RPBE predicts that interphase-boundary diffusion of Ca along coincidence-matched Rh(111)/Al-terminated α-Al₂O₃(0001) (3:1 lattice match, 30° rotation, strains of -2.2% and -2.2% in Al₂O₃) (remark: the same calculation in r2SCAN missed its lab check; an idealized interface; the cell's two interfaces act on each other across the thin layer) has an activation energy for migration of the Ca–vacancy pair on Rh sites along [1̄01] of 2.05 eV and an activation energy for migration of the Ca–vacancy pair on Rh sites along [12̄1] of 2.05 eV.